Computed values

When NbZn₂Al (No. 123) is calculated with optB86b-vdW, the density of states within about 0.2 eV of the Fermi energy is 0.238 states/eV per atom and the Fermi-surface average of v_F is 6.530 10⁵ m/s. When In₂Al₂NSb₃ (No. 38) is calculated with DFT-HSE06, the computed bandgap is 0.28 eV.